Simulation summary

When the point defect In$_\text{V}$ in VHfS$_4$ [P-3m1, No. 164] (1 of 6 replaced) is calculated with rVV10, the electronic DOS in a window of about ±0.4 eV centered on the Fermi energy is 0.377 states/eV per atom, the electron spin polarization in an energy window around E$_F$ is 76.73 %, the total magnetization of the cell is 4.075 μB and the largest single-site spin moment (m$_{max}$) is 1.217 μB.
We ran HSE06 on PuH$_2$ (plutonium dihydride) [Fm-3m, No. 225] (remark: not the ground state) and found that its electronic DOS in a window of about ±0.4 eV centered on the Fermi energy is 0.617 states/eV per atom, its electron spin polarization in an energy window around E$_F$ is 85.68 % and its largest single-site spin moment (m$_{max}$) is 4.541 μB.
We ran r2SCAN+SOC on the point defect Zn$_\text{Ru}^{×}$ (next to 6 Ru, 6 Ti and 2 Zn) in ZnRu$_6$Ti$_5$ [Immm, No. 71] (cell size N$_{atoms}$ = 24) and found that its electronic DOS in a window of about ±0.4 eV centered on the Fermi energy is 0.385 states/eV per atom.
We ran HSE06 on Ni substituting for Cu (site 1 of 2) in Cu3Si [Pmmn] (1 in 24) and found that its electronic DOS in a window of about ±0.4 eV centered on the Fermi energy is 0.220 states/eV per atom.
We ran HSE06 on the point defect Pd$_\text{Ag}$ in GaAgSc [P-6m2, No. 187] (dopant: Pd, 16.7%) and found that its electronic DOS in a window of about ±0.4 eV centered on the Fermi energy is 0.423 states/eV per atom.
We ran HSE06 on the point defect Cu$_\text{i}^{×}$ in CuYAs$_2$ [C2/m, No. 12] (cell size N$_{atoms}$ = 32) and found that its electronic DOS in a window of about ±0.4 eV centered on the Fermi energy is 0.126 states/eV per atom.
When the point defect Ag$_\text{Ni}$ in Ni$_2$HfSi$_2$ [I4/mmm, No. 139] (1 of 10 replaced) is calculated with LDA, the electronic DOS in a window of about ±0.4 eV centered on the Fermi energy is 0.510 states/eV per atom.
We ran r2SCAN+rVV10 on a neutral Ba vacancy (14-fold site) in Ba5Pt2In [Fmmm] (32-atom cell) and found that its electronic DOS in a window of about ±0.4 eV centered on the Fermi energy is 0.672 states/eV per atom.
We ran HSE06 on PdCoRh$_2$Sc$_4$ [R-3m, No. 166] (remark: doubtful: a missing or small moment may come from starting with too little spin, or none) and found that its electronic DOS in a window of about ±0.4 eV centered on the Fermi energy is 0.455 states/eV per atom.
When the point defect Bi$_\text{Sb}$ in Pd$_2$LaBaSb$_2$ [P-3m1, No. 164] (1 of 8 replaced) is calculated with rMS-RPBEl (remark: doubtful), the electronic DOS in a window of about ±0.4 eV centered on the Fermi energy is 0.463 states/eV per atom.
When the point defect Al$_\text{Si}$ in Pd$_2$La$_3$Si$_2$N$_3$ [I4/mmm, No. 139] (1 of 10 replaced) is calculated with N12, the electronic DOS in a window of about ±0.4 eV centered on the Fermi energy is 0.367 states/eV per atom.
When the point defect As$_\text{i}^{×}$ in Cu$_2$Ca$_2$AsSb [P-6m2, No. 187] (cell size N$_{atoms}$ = 24) is calculated with HSE06, the electronic DOS in a window of about ±0.4 eV centered on the Fermi energy is 0.217 states/eV per atom.
When a neutral H interstitial in Y3AgIn5 [P31m] (27-atom cell) is calculated with r2SCAN+SOC, the electronic DOS in a window of about ±0.4 eV centered on the Fermi energy is 0.406 states/eV per atom.
When Ta$_7$YSe$_4$ [Amm2, No. 38] (middle pair) is calculated with rVV10, the electronic DOS in a window of about ±0.4 eV centered on the Fermi energy is 0.645 states/eV per atom.
We ran sX-LDA on the point defect Zn$_\text{Cu}$ in Al$_3$Cu$_2$La$_3$ [P2$_1$/m, No. 11] (1 of 8 replaced) and found that its electronic DOS in a window of about ±0.4 eV centered on the Fermi energy is 0.692 states/eV per atom.
We ran PBEsol on the point defect Au$_\text{Ni}$ (next to 8 Ni and 4 Pt) in Ni$_2$PdPt [P4mm, No. 99] (1 of 16 replaced) and found that its electronic DOS in a window of about ±0.4 eV centered on the Fermi energy is 1.463 states/eV per atom, its electron spin polarization in an energy window around E$_F$ is -43.60 %, its total magnetization of the cell is 14.6 μB and its largest single-site spin moment (m$_{max}$) is 0.813 μB.
We ran r2SCAN+D3(BJ)-ATM+SOC on Hf substituting for Sc in ScZnGaAl [Pmmm] (1 in 8) and found that its electronic DOS in a window of about ±0.4 eV centered on the Fermi energy is 0.284 states/eV per atom.
When Zr$_4$C$_3$O [Cmmm, No. 65] is calculated with HISS, the electronic DOS in a window of about ±0.4 eV centered on the Fermi energy is 0.195 states/eV per atom.
We ran mBEEF on TiTaC2 [P4mm] and found that its electronic DOS in a window of about ±0.4 eV centered on the Fermi energy is 0.271 states/eV per atom.
When the point defect Sn$_\text{Hf}$ in HfTe$_3$ (hafnium tritelluride) [P2$_1$/m, No. 11] (dopant: Sn, 12.5%) is calculated with HSE06 (remark: doubtful), the electronic DOS in a window of about ±0.4 eV centered on the Fermi energy is 0.312 states/eV per atom.
When the point defect V$_\text{W}^{×}$ in WCoSrBaO$_6$ [F-43m, No. 216] (cell size N$_{atoms}$ = 40) is calculated with N12 (remark: not the ground state), the electronic DOS in a window of about ±0.4 eV centered on the Fermi energy is 0.330 states/eV per atom, the electron spin polarization in an energy window around E$_F$ is -62.40 %, the total magnetization of the cell is 10.14 μB and the largest single-site spin moment (m$_{max}$) is 1.871 μB.
We ran r2SCAN on AlIr$_7$ [Immm, No. 71] and found that its electronic DOS in a window of about ±0.4 eV centered on the Fermi energy is 0.768 states/eV per atom.
We ran r2SCAN+D3(BJ) on HfGe$_2$BiO$_8$ [I-4m2, No. 119] and found that its electronic DOS in a window of about ±0.4 eV centered on the Fermi energy is 0.138 states/eV per atom.
We ran BEEF-vdW on the point defect Al$_\text{Co}^{×}$ in AlCo$_2$Mo [Fm-3m, No. 225] (cell size N$_{atoms}$ = 32) and found that its electronic DOS in a window of about ±0.4 eV centered on the Fermi energy is 0.805 states/eV per atom, its electron spin polarization in an energy window around E$_F$ is 22.98 %, its total magnetization of the cell is 23.39 μB and its largest single-site spin moment (m$_{max}$) is 1.435 μB.
We ran r2SCAN on the point defect Sr$_\text{Ba}$ in Al$_4$GaAg$_3$Ba$_2$ [C222, No. 21] (1 of 6 replaced) and found that its electronic DOS in a window of about ±0.4 eV centered on the Fermi energy is 0.505 states/eV per atom.
When La2Pt3HfGe4 [C222] is calculated with r2SCAN, the electronic DOS in a window of about ±0.4 eV centered on the Fermi energy is 0.353 states/eV per atom.
We ran PBEsol on SrBa$_4$B$_3$N$_6$ [Im-3m, No. 229] and found that its electronic DOS in a window of about ±0.4 eV centered on the Fermi energy is 0.460 states/eV per atom.
We ran LDA on the point defect In$_\text{Si}$ in B20 nickel monosilicide (1 of 16 replaced) (remark: doubtful: the average over energy may be far from the value at the Fermi level itself, and can even change the other way) and found that its electronic DOS in a window of about ±0.4 eV centered on the Fermi energy is 0.357 states/eV per atom.
When the point defect Cd$_\text{Ga}$ (2-fold site) in Ga$_9$Ni$_2$Sr [P6/mmm, No. 191] (1 of 18 replaced) is calculated with r2SCAN+SOC, the electronic DOS in a window of about ±0.4 eV centered on the Fermi energy is 0.315 states/eV per atom.
We ran r2SCAN+rVV10+SOC on Ru$_6$WTi$_4$Ta [Imm2, No. 44] and found that its electronic DOS in a window of about ±0.4 eV centered on the Fermi energy is 0.759 states/eV per atom.
We ran HSE06 on MnFe$_4$Si$_7$ [C2/m, No. 12] (large pair separation) and found that its electronic DOS in a window of about ±0.4 eV centered on the Fermi energy is 0.144 states/eV per atom, its electron spin polarization in an energy window around E$_F$ is 25.92 %, its total magnetization of the cell is 7.936 μB and its largest single-site spin moment (m$_{max}$) is 3.891 μB.
When the point defect Ni$_\text{Cu}$ in θ-Ga$_2$Cu (1 of 8 replaced) is calculated with LDA, the electronic DOS in a window of about ±0.4 eV centered on the Fermi energy is 0.276 states/eV per atom.